According to rev-vdW-DF2, PdSiS2Se in C2/m has an energy of formation of -0.53 eV/atom.
At the r²SCAN+D3(BJ) level, Te3As4 in R-3m (+2.4% biaxial strain in the (0001) plane) shows a volume of 26.0 Å³/atom.
According to r2SCAN meta-GGA, Zr5Ru4Co in P4/mmm (at 9 GPa) has a volume of 16.3 Å³/atom.
According to HSE06 hybrid DFT, BiAuBaS3 in P21/m has a calculated band gap of 0.00 eV.